Calculated properties

r2SCAN on HSE06 geometries run on wurtzite zinc oxide in P63mc, #186, K-on-Zn substitution, charge 0, spin 1/2, about Cs symmetry, nucleus: Zn with 4 O at 1.94 to 2.07 Å, 2.07 Å from the atom with the most spin finished: ⁶⁷Zn electric quadrupole coupling e²qQ/h = 19.4 MHz, spin-up minus spin-down electron count in the atom's Voronoi cell = 0.010 electrons